La2PCl2 (P-3m1) by r2SCAN+rVV10 => volume 28.6 Å³/atom
iron dibromide (FeBr$_{2}$) (Pnnm, #58) by r2SCAN+U+rVV10 => density 4.86 g/cm³; vs expt.: FeBr2 (P-3m1): density = 4.64 g/cm³ (298 K)
Cl$_{4}$P (Cm, #8) by r2SCAN+D4 => formation energy -0.76 eV/atom
ordered NaBr$_{0.2}$Cl$_{0.8}$ (I4/m, #87) by PBE => formation energy -1.79 eV/atom
AgF$_{6}$MoNa (P$\bar{3}$1c, #163) by r2SCAN+U (remark: the magnetic order is undecided) => largest atomic moment 1.13 μB, magnetisation 0.18 T, lead of parallel spins over the best other order 0.0 meV per magnetic atom
Cd$_{2}$Ni (P4/mmm, #123) by r2SCAN => density 8.29 g/cm³, cohesive energy 2.27 eV/atom, states at Fermi level 0.49 per eV per atom
Mg3WN4 (I4/mmm) by HSE06 => density 6.60 g/cm³
Co$_{2}$O$_{5}$Sb (P1, #1) by r2SCAN+U => density 5.22 g/cm³, energy above competing phases 180 meV/atom
barium cuprate (BaCuO$_{2}$) (Cmcm, #63) by r2SCAN => volume 16.2 Å³/atom
RhSc$_{4}$ (P2$_{1}$/c, #14), non-spin-polarized by PBE => formation energy -0.41 eV/atom
potassium tetrafluoroaurate(III) (KAuF$_{4}$) (Pm$\bar{3}$m, #221) by r2SCAN => density 3.68 g/cm³, energy above competing phases 56 meV/atom, cohesive energy 3.21 eV/atom; vs expt.: KAuF4 (KBrF4 type, I4/mcm): density = 5.07 g/cm³ (powder, X-ray density)
BiCs$_{3}$Se$_{3}$ (P2$_{1}$3, #198) by HSEsol => computed least direct gap 2.84 eV, computed band gap with spin-orbit coupling 2.58 eV, density 4.77 g/cm³, energy above competing phases -62 meV/atom